Crystal	Space group	System	Functional	Remark	Result
10H-SiC	P3m1	-	r²SCAN	signs depend on the cell's orientation	piezoelectric stress coefficient e15 0.02 C/m2; piezoelectric stress coefficient e22 0.00 C/m2; piezoelectric stress coefficient e31 -0.02 C/m2; piezoelectric stress coefficient e33 0.07 C/m2
BaCa2F6	C2/m, #12	-	r²SCAN	-	vibrational frequency with the highest IR intensity 329 1/cm; integrated molar absorption coefficient of the strongest IR band 524 km/mol; ΣI_IR 2237 km/mol; highest polar LO phonon frequency 476 1/cm
CsHoS2	P63/mmc, #194	-	r2SCAN+rVV10 and r2SCAN	-	averaged LO-phonon energy ELO 33 meV
Sr3CoScO6	R-3c, #167	300 K	r2SCAN+U	-	grain-interior phonon thermal conductivity parallel to a at 100 nm grain size 4.3 W m⁻¹ K⁻¹; grain-interior phonon thermal conductivity parallel to b at 100 nm grain size 4.3 W m⁻¹ K⁻¹; intragrain lattice thermal conductivity along c for a grain size of 100 nm 11 W m⁻¹ K⁻¹
Na2Co(HPO3)2	P212121, #19	-	r2SCAN+U and HSE06	-	longitudinal piezoelectric e constant maximised over direction 0.04 C/m2; highest longitudinal piezoelectric charge constant d 0.8 pC/N; max. shear d coefficient 2.1 pC/N; absolute value of the hydrostatic piezoelectric modulus dh 0.0 pC/N; piezoelectric voltage constant g33 maximized over crystal orientation 12.6 mV m/N; maximum k_t² 0.0 %
BaZrV2O8	P-3m1, #164	-	HSE	-	optical dielectric constant 3.48; RI 1.87; birefringence δ 0.058; below-gap reflectance 0.091; electronic contribution to the polarizability 21.7 Å³ per formula unit
La2Hf2O7	P21	-	r²SCAN	-	optical dielectric constant 4.32; ionic dielectric constant ε_ion 25.7; RI 2.08; birefringence δ 0.060; below-gap reflectance 0.123; electronic contribution to the polarizability 19.7 Å³ per formula unit
FrV(PO4)2	C2/m, #12	-	r2SCAN+U	has imaginary modes; without LO-TO splitting	highest phonon wavenumber at q = 0 (without LO–TO splitting) 1238 1/cm
Sr2Ag(PO4)2	C2/m, #12	-	r²SCAN	-	calculated smallest direct band-gap energy Eg,dir 0.93 eV
BeSO4 (beryllium sulfate)	I-4, #82	-	r²SCAN	signs depend on the cell's orientation	piezoelectric charge coefficient d14 0.7 pC/N; piezoelectric charge coefficient d15 -0.1 pC/N; piezoelectric charge coefficient d31 -0.6 pC/N; piezoelectric charge coefficient d36 5.8 pC/N
NaS2 (sodium tetrasulfide)	I-42d, #122	-	r²SCAN	signs depend on the cell's orientation	piezoelectric stress coefficient e14 0.03 C/m2; piezoelectric stress coefficient e36 0.05 C/m2
LiAlSi4O10 petalite	-	-	r²SCAN	-	mean force-constant self-term for Li 85 N/m; mean force-constant self-term for Al 496 N/m; mean force-constant self-term for Si 789 N/m; mean force-constant self-term for O 396 N/m